Formula & Space group & System & Theory & min. E$_{g}$^dir (G0W0, HSE06 start) [eV] & Minimum direct gap minus fundamental gap (G0W0 on HSE06) [eV] \\
\hline
cubic PbSe$_{2}$ & Fd$\bar{3}$m & start: HSE06 & G0W0@HSE06 & 0.47 & 0.16 \\
trigonal Ca$_{2}$In$_{2}$S$_{4}$Se & P$\bar{3}$m1 & start: HSE06 & G0W0@HSE06 & 1.84 & 0.00 \\
tetragonal CuGaHg$_{2}$S$_{4}$ & I$\bar{4}$ & start: HSE06 & G0W0@HSE06 & 0.95 & 0.00 \\
rhombohedral AsCuGeS & R3m & start: HSE06 & G0W0@HSE06 & 0.07 & 0.00 \\
hexagonal As$_{2}$In$_{2}$Sr & P6$_{3}$/mmc & start: HSE06 & G0W0@HSE06 & 0.43 & 0.00 \\